the reaction Al(CH3CH(CH2)CH3)Cl* → Al(CH3CH(CH2)CH3)* + Cl* on Al/Co-terminated CoAl(110) by harmonic transition-state theory on r2SCAN+rVV10//rev-vdW-DF2 (remark: the same calculation in rev-vdW-DF2 missed its lab check on barriers; the slab's lower magnetic state isn't used) => base-10 logarithm of the forward reaction rate constant in s⁻¹ at 200 °C 10.4, base-10 logarithm of the forward reaction rate constant in s⁻¹ at 300 °C 10.8, base-10 logarithm of the forward reaction rate constant in s⁻¹ at 400 °C 11.0, 300 °C reverse rate constant per site at unit coverages, log10(k/s⁻¹) 8.5
clean Mo(110) surface, reaction [C6H5N]H* + ZnEt2 → [C6H5N]ZnEt* + C2H6 (ZnEt2 = diethylzinc) at a full inhibitor layer of aniline (bound by aniline → C6H6N* + ½ H2; 2.6 per nm²), A = 1.54 nm², P = 10 Pa by transition-state theory on r2SCAN+rVV10 (remark: not checked against measurements; with estimated vibrations) => log10 of the net turnover frequency in s⁻¹ at 150 °C, neglecting competing reactions -7.8, log10 of the net turnover frequency in s⁻¹ at 250 °C, neglecting competing reactions -6.3, log10 of the net turnover frequency in s⁻¹ at 350 °C, neglecting competing reactions -5.2
the gas-phase dissociative ionization e⁻ + Ru(EtCp)Me(CO)2 → Ru(EtCp)(CO)2⁺ (rearranged) + CH3 + 2 e⁻ by PBE0-D3(BJ)//ωB97X-D3(BJ) (remark: not checked against measurements) => thermodynamic energy threshold E_thr at 0 K 8.95 eV
vacuum-separated Hf₀.₅Zr₀.₅O₂ (111) slab containing 5 cation planes and constructed from the non-centrosymmetric orthorhombic structure (space group Pca2_1), polar axis c, Hf and Zr in alternate planes, with 1 × (O replaced by N on the positive face and O replaced by F on the negative face) per 45 Å² cell by PBEsol on r2SCAN+rVV10 geometries (remark: not checked against measurements) => surface energy σ (mean of both faces, relative to the crystal and free HF and NH3 and H2O at 0 K) 1.4 J m⁻², energy relative to the bulk monoclinic (P21/c) phase and free HF and NH3 and H2O at 0 K 437.8 meV per cation, ΔE_bulk of the parent phase relative to the m-phase (P21/c) 55.2 meV per cation, energy change from the bare film (per pair of charges put on the faces, taking up HF and NH3 and giving off H2O, negative if favorable) 0.000 eV, vacuum-level shift on going from the negatively to the positively polarised face -0.26 eV
vapor-phase NH₃ addition to WO₂Cl₂ producing W(NH₂O)(OH)Cl₂ by ωB97M-V on a saddle from the learned potential OrbMol-v2 (remark: not checked against measurements; DFT didn't confirm this saddle; strong spin-orbit coupling is left out) => electronic energy of the transition state for step 1 of 2 on the singlet pathway relative to the separated reactants 367.1 kJ/mol
the gas-phase dissociative electron attachment e⁻ + SiHCl3 → SiHCl2 + Cl⁻ by PBE0-D3(BJ)//ωB97X-D3(BJ) (remark: not checked against measurements) => thermodynamic energy threshold E_thr at 0 K 1.09 eV
clean Ru(0001) surface, Si atom (in C6H14NSi; bonded to N, and to 3 Ru of the surface) of reacted SiH3(NiPr2) (split into C6H14NSi (on Ru) and 3 × H (on Ru)), surface coverage 0.99 nm⁻² by r2SCAN+rVV10 (remark: other products may be lower) => Si-N bond distance 1.69 Å, minimum Si–Ru bond distance to the substrate 2.31 Å, longest Si–Ru bond length to the surface 2.38 Å, height h above the top non-H atom of the adsorbate-free slab 1.8 Å
Al7BN8 (space group Cm), Mg on Al's site, an ordered alloy, on the 4b site with 4 N neighbours at a mean 1.90 Å, in the growth that favours it most, with chemical potentials relative to the elements of -0.85 eV for Mg and -2.23 eV for Al by r2SCAN with HSE06 band edges (remark: the host itself is unstable; the chemical potentials are unsure; not checked against measurements) => formation energy E_f of the defect with charge +2 for a Fermi level at the top of the valence band -0.36 eV, formation energy E_f of the defect with charge +1 for a Fermi level at the top of the valence band 0.76 eV